Calculated properties

When tetragonal Y2MgCu3Ga4 (P-4m2, no. 115) is calculated with DFT-r2SCAN, the states at the Fermi level is 0.45 per eV per atom. We ran DFT-r2SCAN on triclinic PdV3S6 (P-1, no. 2) and found that its energy of formation is -0.96 eV per atom. We ran DFT-r2SCAN on monoclinic Hf2Pt3Zn2 (C2/m, no. 12) and found that its nearest neighbours (Pt–Zn) is 2.56 Å and its nearest neighbours (Hf–Pt) is 2.71 Å. When cubic NdFe4P12 (Im-3, no. 204) is calculated with DFT-r2SCAN, the permittivity at 633 nm (ε1) is 24 and the permittivity at 633 nm (ε2) is 14.